DFT results

According to DSH, a Te substitutional on Se in hexagonal SbSeCl (space group P6₃mc) (site fraction 1/18) has a calculated max. energy gap near E_F of 1.668 eV and a calculated electronic gap between occupied and empty levels of 1.668 eV.
At the r2SCAN level, a Ti substitutional on Sc in tetragonal Sc₂Rh₅B₂Ge (space group P4/mbm) (site fraction 1/8) shows an a of 9.112 Å, a c-axis length of 3.149 Å, a mean dopant-site bond length (CN = 17) of 2.895 Å and an atomic volume change ΔΩ/Ω_0 of -0.490 %.
According to PET-OMat-S (machine-learned potential), TaNbCSe2 (space group Cm) (remark: doubtful: it includes the strain energy of another functional's geometry) has a formation enthalpy of -0.79 eV atom⁻¹.
According to r²SCAN-L, a P substitutional on S (next to 3 Hf) in trigonal HfTaS₂Se₂ (space group P3m1) (site fraction 1/8) has a near-Fermi-level density of states (DOS, window half-width ≈ 0.4 eV) of 0.373 states/eV per atom.
At the r2SCAN level, the (100) facet of tetragonal CdHg₂S₃ (space group I-4m2) (4.1 Å thick) shows an E_surf of 0.26 J/m^2.
At the HISS+SOC level, the (100) surface of KPdH (space group Cmcm) (8.2 Å film) (remark: doubtful: it includes the strain energy of another functional's geometry) shows an E_surf of 0.32 J/m^2.
At the r2SCAN level, a Cd substitutional on Ga in orthorhombic Zn₂GaNO₂ (space group Cmc2₁) (site fraction 1/6) shows an energy of substitution of 3.94 eV.
At the HSE06 level, the (100) surface of FePtCu (space group Imm2) (4.0 Å film) shows a net magnetic moment μ of 1.31 μB/atom.
At the PBEsol level, the (100) facet of tetragonal U₂Co₂In (space group P4/mbm) (14.6 Å thick) (remark: doubtful) shows a max. atomic spin moment m_s of 1.664 Bohr magnetons.
According to PET-OMat-S (machine-learned potential), a Pb substitutional on Al (site 2 of 3) in rhombohedral ordered Ga₀.₆₂₅Al₀.₃₇₅As (space group R3m) (site fraction 1/9) has an energy of substitution of 1.78 eV.
According to DD-RSH-CAM, tetragonal K₂AlH₅ (space group P4/mmm) has a calculated max. energy gap near E_F of 4.935 eV and a calculated electronic gap between occupied and empty levels of 4.935 eV.
At the r²SCAN+SOC level, an Al substitutional on Ge in FeB-type ZrGe (site fraction 1/16) shows a near-Fermi-level density of states (DOS, window half-width ≈ 0.4 eV) of 0.321 states/eV per atom.
At the PBEsol level, the (10-10) facet of hexagonal PtTe (space group P6₃/mmc) (14.6 Å thick) shows an E_surf of 0.52 J/m^2.
According to AM05, the (110) facet of tetragonal CoPt₄Ni (space group P4/mmm) (5.7 Å thick) has a net magnetic moment μ of 0.62 μB/atom.
At the HSE06 level, the (10-10) facet of hexagonal Mg₆PtGa₂ (space group P-62m) (13.4 Å thick) (remark: doubtful: it includes the strain energy of another functional's geometry) shows an E_surf of 0.84 J/m^2.
At the r²SCAN+rVV10 level, a neutral Mn-on-Pd antisite (next to 4 Mn and 8 Pd) in MnPd6Al (space group P4/mmm) (32-atom cell, from the pure elements) (remark: doubtful: it includes the strain energy of another functional's geometry) shows an E_form of -0.51 eV.
According to r²SCAN+SOC, hexagonal Nb₂RhAl₃ (space group P6₃/mmc) has a near-Fermi-level density of states (DOS, window half-width ≈ 0.4 eV) of 0.565 states/eV per atom.
At the r2SCAN level, a P substitutional on As (site 3 of 3) in orthorhombic In₂Al₂As₃Sb (space group Pmm2) (site fraction 1/12) shows an a of 4.225 Å, a b of 4.246 Å, a c-axis length of 11.99 Å, a mean dopant-site bond length (CN = 4) of 2.504 Å and an atomic volume change ΔΩ/Ω_0 of -0.653 %.
According to HSE06, neutral interstitial B in cubic CaYIr₄ (space group F-43m) (24-atom supercell, elemental reference states) (remark: doubtful: it includes the strain energy of another functional's geometry) has an E_form of 1.24 eV.
According to MACE-MPA-0 (machine-learned potential), the (110) facet of tetragonal TaAu (space group P4/mmm) (12.2 Å thick) has an E_surf of 1.93 J/m^2.
At the r2SCAN level, neutral P on the Bi site in rhombohedral Sc₂PBi (space group R3m) (28 atoms per supercell) shows an avg. 1NN radial relaxation around the defect (+ outward, − inward) of -0.215 Å and a largest displacement of a host atom of 0.225 Å.
At the TM level, the (11-20) facet of rhombohedral BaMgCu₂ (space group R-3m) (9.0 Å thick) shows a calculated E_g of 0.00 eV.
At the HSE06 level, the (100) surface of Mg3SSe2 (space group Immm) (5.7 Å film) shows a ⟨d_NN⟩ of 2.591 Å, a distance between the top and bottom atomic planes of the slab of 3.917 Å and a separation of the closest pair of atoms of 2.494 Å.
At the r2SCAN level, cubic LiZrRhPb (space group F-43m) shows an a of 6.524 Å.